Formula & Symmetry & Functional & Mixing energy relative to Ba₅SnS₆ and Sr₅SnS₆ in the C2/m structure [meV/atom] \\
\hline
BaSr₄SnS₆ & C2/m, monoclinic & r2SCAN meta-GGA & 7.982 \\